DFT results

- Sn2Pb3STe4 (C2/m): DFT (PBEsol) enthalpy of formation -0.35 eV per atom
- C₂N₂Te₂ (#19), P = 1 GPa: HSE06+D3 (remark: doubtful) hole eff. mass (directional harmonic avg.) 2.445 m0
- Ca₂CdO₃ (#12): DFT (r2SCAN) enthalpy of formation -2.60 eV per atom
- Ru₇Al₂ (#164), fixed Fe₇Al₂ cell: DFT (PBEsol) near-Fermi-level density of states (DOS, window half-width ≈ 0.2 eV) 0.824 states/eV per atom, spin polarization near EF -4.13 %, largest single-site spin moment (m_max) 0.587 μB
- Ca₂Ti₂SnO₈ (#12), -3% strain applied along the [001] axis: DFT (r2SCAN) (remark: doubtful) electron band mass 2.44 m0
- BaCaNH (P63mc), +2.4% uniaxial strain along [0001]: DFT (r2SCAN) calculated lowest direct band-gap energy E_dir 2.047 eV
- C₇H₄NiO₂S₇ (#15): r2SCAN+D3(BJ) (remark: without LO-TO splitting) highest-frequency Γ mode without LO–TO splitting 3137 1/cm
- Ga2AlN2P (Imm2): GAM V/N 14.4 Å3/atom